{"formula": "VW4Si10", "sg": "Fmmm, no. 69", "xc": "N12", "remark": "doubtful: it includes the strain energy of another functional's geometry", "energy of formation [eV/atom]": -0.62}
{"formula": "HfVS2Se2", "sg": "Pm, no. 6", "case": "2D sheet, 1-layer slab", "xc": "DFT (LDA)", "net moment [μB/atom]": 0.18}